Simulation summary

Crystal, Symmetry, System, Functional, Remark, Frequency up to which the spectral thermal conductivity integrates to 50% of κ_lat [THz], Mean free path below which phonons carry 50% of the heat [nm]
boron nitride, F-43m, "cobalt on the boron site (Co_B), charge state -1, 3 unpaired electrons, free-carrier scattering neglected, defect concentration 1 × 10²⁰ cm⁻³, T = 300 K, RTA", PBEsol (partly with r2SCAN force constants) + T-matrix and Boltzmann transport, the same calculation in r2SCAN missed its lab check on dopants that give free carriers; the defect's scattering is probably a little low; leaves out scattering by the defect's spin or reorientation, 11, 94
magnesia, -, "V_Mg, charge state -2, free-carrier scattering neglected, defect concentration 1 × 10²⁰ cm⁻³, T = 300 K, RTA", r2SCAN + T-matrix and Boltzmann transport, this method missed its lab check on dopants that give free carriers; the defect's scattering is probably a little low; the change in the bonds probably reaches beyond the atoms calculated; a lower structure may have been missed; this charge state may not be the stable one, 5.6, 32
aluminum nitride, -, "silicon at an interstitial site (Si_i), charge state +2, free-carrier scattering neglected, defect concentration 1 × 10²⁰ cm⁻³, T = 300 K, RTA", HSE06 (partly with r2SCAN force constants) + T-matrix and Boltzmann transport, "the same calculation in r2SCAN missed its lab check on dopants that give free carriers; the defect's scattering is probably a little low; rough, as a distortion around the defect is nearly unstable", 4.4, 190
monoclinic ZrO2, P21/c, "N on O's site, threefold O site, charge -1, no free-carrier scattering, 1e20 defects/cm³, 300 K, relaxation-time approximation", r2SCAN + T-matrix and Boltzmann transport, this method missed its lab check on dopants that give free carriers; the defect's scattering is probably a little low; the host's anharmonic force constants fit less well than usual, 2.9, 27
3C-SiC, F-43m, "Ag on C's site, charge +3, no free-carrier scattering, 1e20 defects/cm³, 300 K, relaxation-time approximation", r2SCAN + T-matrix and Boltzmann transport, this method missed its lab check on dopants that give free carriers; the defect's scattering is probably a little low, 4.7, 290
monoclinic gallium(III) oxide, -, "antimony on the gallium site (Sb_Ga), octahedrally coordinated Ga site, charge state +2, 1×10²⁰ defects per cm³, relaxation time approximation at 300 K, excluding scattering by free carriers", PBEsol (partly with r2SCAN force constants) + T-matrix and Boltzmann transport, the same calculation in r2SCAN missed its lab check on dopants that give free carriers; the defect's scattering is probably a little low, 2.1, 77
zinc-blende GaAs, F-43m, "Mo on Ga's site, charge +1, 2 unpaired electrons, no free-carrier scattering, 1e20 defects/cm³, 300 K, relaxation-time approximation", HSE06 (partly with r2SCAN force constants) + T-matrix and Boltzmann transport, "the same calculation in r2SCAN missed its lab check on dopants that give free carriers; the defect's scattering is probably a little low; leaves out scattering by the defect's spin or reorientation; from a small supercell, whose images affect the defect strongly", 1.6, 240
gallium(III) nitride, -, "manganese on the gallium site (Mn_Ga), charge state -1, 5 unpaired electrons, free-carrier scattering neglected, defect concentration 1 × 10²⁰ cm⁻³, T = 300 K, RTA", HSE06 (partly with r2SCAN force constants) + T-matrix and Boltzmann transport, the same calculation in r2SCAN missed its lab check on dopants that give free carriers; the defect's scattering is probably a little low; leaves out scattering by the defect's spin or reorientation, 2.7, 550
β-silicon nitride, P6_3/m, "gallium on the silicon site (Ga_Si), charge state -1, free-carrier scattering neglected, defect concentration 1 × 10²⁰ cm⁻³, T = 300 K, RTA", PBEsol (partly with r2SCAN force constants) + T-matrix and Boltzmann transport, the same calculation in r2SCAN missed its lab check on dopants that give free carriers; the defect's scattering is probably a little low; this method makes the pure crystal's conductivity far too high, 3.1, 270
sapphire (aluminum oxide), -, "iron on the aluminum site (Fe_Al), charge state +2, 3 unpaired electrons, free-carrier scattering neglected, defect concentration 1 × 10²⁰ cm⁻³, T = 300 K, RTA", r2SCAN + T-matrix and Boltzmann transport, this method missed its lab check on dopants that give free carriers; the defect's scattering is probably a little low; leaves out scattering by the defect's spin or reorientation, 4.4, 64
aluminum arsenide, -, "boron at an interstitial site (B_i), charge state +1, free-carrier scattering neglected, defect concentration 1 × 10²⁰ cm⁻³, T = 300 K, RTA", PBEsol (partly with r2SCAN force constants) + T-matrix and Boltzmann transport, "the same calculation in r2SCAN missed its lab check on dopants that give free carriers; the defect's scattering is probably a little low; from a small supercell, whose images affect the defect strongly; rough, as a distortion around the defect is nearly unstable; rough, as it relaxed to another structure than r2SCAN's; that move may be an artifact of one k-point", 1.8, 150
indium(III) arsenide, -, "phosphorus on the arsenic site (P_As), charge state 0, defect concentration 1×10²⁰ cm⁻³, T = 300 K, within the RTA", PBEsol (partly with r2SCAN force constants) + T-matrix and Boltzmann transport, the same calculation in r2SCAN missed its lab check; the host's gap nearly or wholly closes in this functional, 1.0, 330